* α′-Ag3In in Pm-3m, -1% uniaxial strain along [111]: LAK (remark: doubtful: the k-mesh, or the interpolation on it, may be too coarse) total energy per atom referenced to zero strain 0.095 meV per atom, σ_uniaxial (tensile > 0) -0.305 GPa
* beryllium dihydride (BeH2) in I-42d, -2.4% uniaxial strain along [100]: GGA-PBEsol total energy per atom referenced to zero strain 1.060 meV per atom, σ_uniaxial (tensile > 0) -1.503 GPa
* lithium hexahydridoplatinate(IV) (Li2PtH6) in Fm-3m, +2.4% biaxial strain in the (001) plane: GGA-PBEsol total energy per atom referenced to zero strain 1.747 meV per atom, average in-plane stress (tensile positive) 1.578 GPa
* MgZn2O3 in I4/mmm, +0.75% biaxial strain in the (001) plane: r²SCAN-L total energy per atom referenced to zero strain 0.435 meV per atom, average in-plane stress (tensile positive) 1.778 GPa